With PBEsol ΔSCF on r²SCAN+rVV10 geometries, we obtain for an F atom (bonded to Si, and to Hf of the surface; one of 3 alike) of intact adsorbed SiF4 on amorphous HfO2 with a surface fluorine density of 6.7 nm⁻² (surface coverage 0.84 nm⁻²) (remark: not checked against measurements; one small patch, and a learned potential made the glass; the surface is metastable, as it has a lower form; a bond of the surface opens) an EB(F 1s) − EB(F 1s, F bonded to Si in SiF4 gas) of -2.73 eV.
With r²SCAN ΔSCF on r²SCAN+rVV10 geometries, we obtain for an F atom (bonded to 2 Zr of the surface) of the adsorbed product of the step WF5* → WF4* + F* (earlier: WF6 dissociates at its bond to F) on bare monoclinic ZrO2(-111) (coverage 0.75 per nm²) (remark: not checked against measurements; the product may have lower forms) an EB(F 1s) − EB(F 1s, F bonded to W in WF6 gas) of -3.34 eV, a F 1s CLS in the initial-state approximation, relative to F bonded to W in isolated WF6 molecules of -1.98 eV and a final-state contribution to the F 1s core-level shift relative to F bonded to W in gas-phase WF6 of -1.36 eV.